Calculated properties

## Al₃Cm₃Si₃O₁₂N₂ (space group C2, #5)
r2SCAN shifted to the HSE06 gap results
threshold energy for direct absorption of 1 per micrometer: 5.28 eV
calculated absorption threshold measured from the band-gap energy: 0.28 eV
threshold energy for direct absorption of 10 per micrometer: 5.70 eV
direct-transition absorption coefficient α(589 nm): 0.00 per μm
maximum theoretical PV efficiency for a 0.5-micrometer-thick absorber (direct absorption only): 0.0 %

## BiIn₂Pd₅ (space group I4/mmm, #139)
DFT-r2SCAN results
occupation n_4d per Pd atom: 9.4
barycentre of the filled part of the Pd 4d band referenced to the Fermi energy: -2.83 eV
occupation n_5s per In atom: 1.0
barycentre of the filled part of the In 5s band referenced to the Fermi energy: -6.61 eV
occupation n_5p per In atom: 2.0
barycentre of the filled part of the In 5p band referenced to the Fermi energy: -3.80 eV

## Sr2YPt4Sn3 (space group P-4m2)
DFT-r2SCAN results
formation energy: -0.9 eV atom⁻¹

## C₈H₈CuN₁₄O₄ (space group P2₁/c, #14)
r2SCAN+rVV10 results
occupation n_2p per N atom: 3.3
occupied N 2p band center relative to the valence band maximum: -4.65 eV
occupation n_1s per H atom: 0.6
occupied H 1s band center relative to the valence band maximum: -7.50 eV